r2SCAN run on Al3 C3 Ti4 V2 [C2/c, monoclinic] finished: plasma energy ħω_p = 2.56 eV, rms band velocity at the Fermi level = 2.71 ×10⁵ m/s, product of resistivity and mean free path = 22.6 ×10⁻¹⁶ Ω m², ħω_p,min = 2.38 eV, maximum plasma frequency = 2.68 eV, resistivity–mean free path product along the best axis = 22.2 ×10⁻¹⁶ Ω m²
r2SCAN run on Ag3 S3 Sr1 [R-3, rhombohedral] finished: plasma energy ħω_p = 2.04 eV, rms band velocity at the Fermi level = 2.24 ×10⁵ m/s, product of resistivity and mean free path = 28.8 ×10⁻¹⁶ Ω m², ħω_p,min = 1.30 eV, maximum plasma frequency = 2.32 eV, resistivity–mean free path product along the best axis = 22.5 ×10⁻¹⁶ Ω m²
r2SCAN run on Al1 Sb1 V6 [Pm-3, cubic] finished: plasma energy ħω_p = 2.83 eV, rms band velocity at the Fermi level = 1.98 ×10⁵ m/s, product of resistivity and mean free path = 13.7 ×10⁻¹⁶ Ω m², spin polarization of the current = -30 %
r2SCAN run on B2 Nb5 P1 [I4/mcm, tetragonal] finished: plasma energy ħω_p = 3.22 eV, rms band velocity at the Fermi level = 5.06 ×10⁵ m/s, product of resistivity and mean free path = 25.6 ×10⁻¹⁶ Ω m², ħω_p,min = 3.21 eV, maximum plasma frequency = 3.22 eV, resistivity–mean free path product along the best axis = 24.6 ×10⁻¹⁶ Ω m²
r2SCAN run on Ga1 La1 Pd2 [Pnma, orthorhombic] finished: plasma energy ħω_p = 2.77 eV, rms band velocity at the Fermi level = 3.54 ×10⁵ m/s, product of resistivity and mean free path = 24.4 ×10⁻¹⁶ Ω m², ħω_p,min = 2.56 eV, maximum plasma frequency = 3.14 eV, resistivity–mean free path product along the best axis = 19.6 ×10⁻¹⁶ Ω m²
r2SCAN run on Cu3 Ga4 Y1 [P4/mmm, tetragonal] finished: plasma energy ħω_p = 6.59 eV, rms band velocity at the Fermi level = 8.54 ×10⁵ m/s, product of resistivity and mean free path = 10.2 ×10⁻¹⁶ Ω m², ħω_p,min = 4.63 eV, maximum plasma frequency = 7.38 eV, resistivity–mean free path product along the best axis = 8.14 ×10⁻¹⁶ Ω m²
r2SCAN run on Au2 Pt1 Sr6 [P21/c, monoclinic] finished: plasma energy ħω_p = 1.93 eV, rms band velocity at the Fermi level = 3.02 ×10⁵ m/s, product of resistivity and mean free path = 42.3 ×10⁻¹⁶ Ω m², ħω_p,min = 1.79 eV, maximum plasma frequency = 2.12 eV, resistivity–mean free path product along the best axis = 34.9 ×10⁻¹⁶ Ω m²
r2SCAN run on Hf1 In1 Pt1 Rh1 [I-4m2, tetragonal] finished: plasma energy ħω_p = 2.27 eV, rms band velocity at the Fermi level = 4.26 ×10⁵ m/s, product of resistivity and mean free path = 44.5 ×10⁻¹⁶ Ω m², ħω_p,min = 1.94 eV, maximum plasma frequency = 2.82 eV, resistivity–mean free path product along the best axis = 31.1 ×10⁻¹⁶ Ω m²
r2SCAN run on Y11Cu4Al9 [Cmmm] finished: plasma energy ħω_p = 2.67 eV, rms band velocity at the Fermi level = 3.03 ×10⁵ m/s, product of resistivity and mean free path = 23.3 ×10⁻¹⁶ Ω m², ħω_p,min = 1.68 eV, maximum plasma frequency = 3.83 eV, resistivity–mean free path product along the best axis = 12.3 ×10⁻¹⁶ Ω m²
r2SCAN run on Ni7 Pd2 Y3 [R-3m, rhombohedral] finished: plasma energy ħω_p = 2.93 eV, rms band velocity at the Fermi level = 2.47 ×10⁵ m/s, product of resistivity and mean free path = 15.4 ×10⁻¹⁶ Ω m², ħω_p,min = 2.45 eV, maximum plasma frequency = 3.15 eV, resistivity–mean free path product along the best axis = 13.5 ×10⁻¹⁶ Ω m²
r2SCAN run on HfTa4Fe5 [P4/mmm] finished: plasma energy ħω_p = 4.50 eV, rms band velocity at the Fermi level = 4.40 ×10⁵ m/s, product of resistivity and mean free path = 11.2 ×10⁻¹⁶ Ω m², ħω_p,min = 4.33 eV, maximum plasma frequency = 4.58 eV, resistivity–mean free path product along the best axis = 10.6 ×10⁻¹⁶ Ω m²
r2SCAN run on Zr3Mn8Zn [P3m1] finished: plasma energy ħω_p = 1.06 eV, rms band velocity at the Fermi level = 0.99 ×10⁵ m/s, product of resistivity and mean free path = 48.4 ×10⁻¹⁶ Ω m², ħω_p,min = 0.97 eV, maximum plasma frequency = 1.10 eV, resistivity–mean free path product along the best axis = 45.6 ×10⁻¹⁶ Ω m²